Calculated properties

Q: What does r²SCAN+rVV10 give for the band of the bend of GeH bonded to three Si (2 modes per cell) at the reacting site after the step SiH3CH3(g) → SiH2CH3* + H* (at neighbouring atoms of two dimers in one row (bare Ge and bare Ge)) on clean 2×1-reconstructed Si(001) surface (2.4 nm² cell) (remark: not checked against measurements; the product may have lower forms)?
A: The infrared band strength per cell for out-of-plane polarisation is 0.1 km/mol.

Task: estimate the DD-r²SCAN + one-dimensional multiphonon theory with HSE06 coupling result for a H interstitial (H$_{\mathrm{i}}$) in c-BN (net spin 1 μB at charge 0 and 0 μB at charge -1, in a metastable form at charge -1) (remark: such values missed their lab check badly, and real capture can be far faster).
Answer: σ$_n$(T = 300 K) for direct multiphonon capture of an electron at a defect of charge 0 1e-13 cm²

Q: What does ωB97M-V//ωB97X-D3(BJ) give for the gas-phase dissociation CoCp(CO)(py) → CoCp(py) + CO (py: pyridine) (remark: not checked against measurements; a ground state's spin is unsure)?
A: The bond strength (BDE, 0 K) is 1.01 eV.

Task: estimate the RPBE//rev-vdW-DF2 result for COOH adsorbed on the Ir(111) surface with 1.9 preadsorbed acetylacetonate ligands per nm² (1.61 nm² cell, acac: acetylacetonate) (remark: the same calculation in rev-vdW-DF2 missed its lab check on clean surfaces).
Answer: formation energy relative to H$_2$O(g), CH$_4$(g) and H$_2$(g) 1.79 eV

Q: What does HSE06 give for a Mo-on-Al substitution (Mo$_{\mathrm{Al}}$) in Ga$_3$AlP$_4$ (P-43m) (an ordered alloy)?
A: The d$_{min}$(Mo–P), q = +1 is 2.37 Å, the molybdenum displacement from the lattice site in the +1 charge state is 0.01 Å, the d$_{min}$(Mo–P), q = -1 is 2.34 Å and the molybdenum displacement from the lattice site in the -1 charge state is 0.01 Å.

Q: What does harmonic transition-state theory on r²SCAN+rVV10//rev-vdW-DF2 give for the reaction Ru(CH2CHCHCH2)(PhEt)* → Ru(CH2CHCCH2)(PhEt)* + H* on Ru(10-15) precovered with 1.2 PhEt per nm² (1.69 nm² cell, PhEt: ethylbenzene) (remark: the same calculation in rev-vdW-DF2 missed its lab check on clean surfaces' barriers; may be too fast, as any rise to the separated fragments isn't counted)?
A: The log10 of the reactive uptake coefficient at 300 °C, excluding site blocking by the layer is 0.0.

Task: estimate the HSE06 on r²SCAN geometries result for an H atom (neighbours Zn at 1.63 Å (which has 3 O), Zn at 1.89 Å (4 O), In at 2.13 Å (5 O); nearest O at 2.37 and 2.84 Å) at an O vacancy holding one H (charge -1; as H on metal; the missing O was bonded to 1 In and 2 Zn; nearest metals Zn at 1.8 Å, Zn at 2.0 Å, In at 2.1 Å, In at 3.3 Å and Ga at 3.4 Å) in amorphous multicomponent oxide with In, Ga and Zn cations in a mole ratio of 3:1:2 (remark: such values missed their lab check, which had only other elements; a learned potential made the glass; it may ionize in a larger cell; metals trap two of the electrons, and in HSE06 such forms are almost never as stable as charge +1).
Answer: C_Q(²H) 0.050 MHz and asymmetry parameter of the nuclear quadrupole interaction 0.77

Task: estimate the PW6B95-D3(BJ)//ωB97X-D3(BJ) result for an intermediate of the gas-phase reaction Ru(cyclo[CHCHCHCHN])(EtCp) + Si(OH)3(Si(OH)3) → Ru(cyclo[CHCHCHCHN])(Si(OH)3) + Si(OH)3(cyclo[C(CH2CH3)CHCHCHCH]) (singlet, whose only reacting bonds are the old Ru-C and the new Ru-Si; second reactant: a molecular model of an oxygen vacancy, which is an Si-Si bond; surface modeled: silica) (remark: not checked against measurements).
Answer: H$_{rel}$ (298 K, separated reactants as zero) -6.5 kJ mol⁻¹

Q: What does ωB97M-V/C-PCM//B3LYP-D4 give for the aqueous cleavage of the Si-O bond of Si(CH$_2$OH)(OH)$_2$-OSiH$_3$ (a cluster model of a low-k film or a silane's monolayer) by water (3 further explicit waters, in pure water, associative path) (remark: this method missed its lab check; the change with temperature is unreliable)?
A: The log10 of the Eyring rate constant per bond (s⁻¹) in pure water at 80 °C is -1.5 and the log10 of the Eyring rate constant per bond (s⁻¹) in pure water at 160 °C is -0.8.

Q: What does HSE06 give for a Co interstitial (Co$_{\mathrm{i}}$) in HfZrO$_4$ (P2$_1$) (an ordered alloy) (remark: a lower state may be missing; less sure for a partly filled d or f shell; the host's gap may be too narrow; this method missed its lab check)?
A: The (3+/2+) level relative to the valence band maximum is 1.62 eV, the (3+/2+) level's depth below the conduction band minimum is 4.12 eV, the (2+/1+) level relative to the valence band maximum is 2.84 eV, the (2+/1+) level's depth below the conduction band minimum is 2.90 eV, the (1+/0) level relative to the valence band maximum is 4.33 eV and the (1+/0) level's depth below the conduction band minimum is 1.41 eV.

Task: estimate the r²SCAN-D4//ωB97X-D3(BJ) result for the homogeneous gas-phase protolytic reaction between Pt(CH3)Cl(CO)2 and HCl producing PtCl2(CO)2 and CH4 (remark: the same calculation in ωB97M-V missed its lab check on activation energies).
Answer: singlet TS enthalpy relative to isolated reactants (T = 298 K) 106.8 kJ mol⁻¹

Task: estimate the PBEsol at r²SCAN's lattice result for N on O's site next to a vacancy of Y in cubic Y2O3 (Ia-3) (charge -3, C1 symmetry, local vibrational mode: the only one found about its light atoms) (remark: its lab check passed, but had no case like this; may lie within the host's longitudinal optical band).
Answer: harmonic frequency 607 cm-1

Q: What does ωB97X-D3(BJ) give for gaseous RhH(hfac)(OH)(CO) (hfac: hexafluoroacetylacetonate) (remark: a species has a lower, rearranged form)?
A: The magnitude of the dipole moment is 1.36 D.

Task: estimate the r²SCAN+rVV10 result for Pca2_1 Hf$_{0.5}$Zr$_{0.5}$O$_2$:Si with 6.25% Si on the cation sublattice and 1.56% uncompensated O vacancies on the O sublattice (stress-free, one quasi-random Hf15Zr15Si2O63 cell, uniform polarization reversal with oxygen crossing the cation planes, through Pbcm).
Answer: anion switching displacement relative to the cations (mean) 0.845 Å and path-averaged effective charge of an anion -2.10 e

Task: estimate the r2SCAN result for an O atom (bonded to 1 In and 3 Zn; 3.20 Å from the defect) at an O vacancy holding two H (charge 0; as two H on metals; the missing O was bonded to 2 In and 2 Zn; nearest metals Zn at 1.9 Å, In at 2.2 Å, In at 2.5 Å, Zn at 2.7 Å and Zn at 3.6 Å) in a-InZnO (In:Zn = 1:5) (remark: not checked against measurements; a learned potential made the glass; with the core hole its sign may differ).
Answer: initial-state O 1s core-level shift (CLS) from the mean O binding energy in the defect-free film 0.35 eV and O 1s binding energy shift in the initial-state approximation, relative to the same atom without the defect 0.24 eV

Q: What does HSE06 give for polar orthorhombic (Pca21) Hf0.5Zr0.5O2 with La on 12.5% of the cation sites, Ti on 6.25% of the cation sites and compensating vacancies on 3.12% of the O sites (stress-free, one quasi-random Hf13Zr13La4Ti2O62 cell) (remark: not checked against measurements)?
A: The B$_{VRH}$ is 179 GPa and the G$_{VRH}$ is 79 GPa.